Q: What does r2SCAN on r2SCAN+rVV10 geometries give for a surface Zn atom (bonded to 3 O; 1.4 Å below the adsorbate-free surface's top heavy atom) beside reacted H2O (split into OH (on Ga and In) and H (on O)) on pristine am-InGaZnO4 surface (coverage 0.86 × 10¹⁴ cm⁻²) (remark: one small patch, and a learned potential made the glass; other products may be lower)?
A: The net Bader charge of the zinc atom in the ground state is 1.28 e and the Bader charge on core-ionised Zn, counting the hole's positive charge is 1.87 e.

Task: estimate the hybrid DFT (HSE06) result for Si-site P complexed with O-site N (PSi–NO) in α-quartz silicon(IV) oxide (charge -1, spin 1/2, about C1 symmetry, nucleus: Si with 4 O at 1.61 to 1.62 Å, 3.03 Å from the atom with the most spin) (remark: this charge is never the stable one).
Answer: Voronoi spin population of the atom 0.006 electrons, s-orbital spin population in the atom's PAW sphere 0.003 electrons and Np↑ − Np↓ in the atom's PAW sphere 0.003 electrons